Simulation summary

vacancy-ordered double perovskite Rb2SnBr6 (111) surface, 18.4-Å-thick slab
functional: LDA
electron affinity: 5.23 eV

zincblende Si0.5Ge0.5 (110) surface (F-43m), H-terminated 4.0 Å slab
functional: PBE
electron affinity: 2.87 eV

GeSiO4 (I41md), (110) surface, 8.6 Å film
functional: HSE06
electron affinity: 4.85 eV

delta-GaSe, two-dimensional (2D) nanosheet, 1L nanosheet
functional: vdW-DF2
electron affinity: 3.95 eV
expt.: GaSe (phase not stated): electron affinity 3.35 eV

monoclinic ordered Sb2S1.5Te1.5 (Cm), two-dimensional (2D) nanosheet, 1L nanosheet
functional: rev-vdW-DF2
remark: doubtful
electron affinity: 5.10 eV

monoclinic ordered Hf0.5Ti0.5O2 (100) surface (C2), 9.7-Å-thick slab
functional: PBEsol
electron affinity: 4.67 eV

ferruccite (NaBF4) (Cmcm), (001) surface, 3.4 Å film
functional: HSE06@PBE
electron affinity: 1.32 eV

orthorhombic SiO2 (010) surface (Pna2_1), 7.1-Å-thick slab
functional: r2SCAN
electron affinity: 3.91 eV
expt.: SiO2 (phase not stated): electron affinity 0.9 eV

trigonal ScAlSe3 (P3m1), two-dimensional (2D) nanosheet, 1L nanosheet
functional: rSCAN
remark: doubtful
electron affinity: 3.09 eV

Ge5Si (P3m1), (11-20) surface, 4.0 Å film, hydrogen-capped
functional: HSE06
electron affinity: 2.80 eV

cassiterite (SnO2), (001) slab, 8.0-Å-thick slab
functional: PBEsol
electron affinity: 5.90 eV
expt.: SnO2 (P42/mnm): electron affinity 4.8 eV

tetragonal ordered Sn0.5Ge0.5O2 (100) surface (P-42_1m), 9.2-Å-thick slab
functional: PBE0@PBE
electron affinity: 5.74 eV

ordered Hf0.75Zr0.25Se0.25S1.75, two-dimensional (2D) nanosheet
functional: PBEsol
electron affinity: 5.18 eV

LaYGeI2 (R3m), sheet, 1 layer
functional: PBE+D3(BJ)
remark: doubtful
electron affinity: 4.34 eV

rhombohedral ordered ZnS0.2Se0.4Te0.4 (11-20) surface (R3m), 8.3-Å-thick slab
functional: PBE
electron affinity: 3.77 eV

hexagonal K3Sb (0001) surface, 10.7-Å-thick slab
functional: PBEsol
electron affinity: 1.84 eV
expt.: K3Sb (hexagonal, P63/mmc): electron affinity 1.6 eV (n-type)

monoclinic ordered Hf0.5Zr0.5O2 (010) surface (P2_1/m), 3.6-Å-thick slab
functional: LDA
electron affinity: 2.83 eV

monoclinic GaNbO4 (001) surface (C2/m), 6.3-Å-thick slab
functional: HSE06@PBE
electron affinity: 2.51 eV

LiCuS2 (Pnnm), (100) surface, 5.8 Å film
functional: PBE
electron affinity: 5.47 eV

MoO3-II (P21/m), sheet, 2 layers
functional: LDA
electron affinity: 7.09 eV
expt.: MoO3 (Pnma): electron affinity 6.4 eV

CdPbO2 (P4mm), sheet, 1 layer
functional: LDA
remark: doubtful
electron affinity: 2.28 eV

Mn2HgS3 (Imm2), (100) surface, 4.1 Å film
functional: PBE
electron affinity: 4.40 eV

ThAgPO, (100) film, about 8 Å thick (on the ordered crystal's own axes), with Hf for the outermost Th
functional: PBEsol
electron affinity: 3.77 eV

M'-type YTaO4 (010) surface, 10.8-Å-thick slab
functional: PBE
electron affinity: 3.48 eV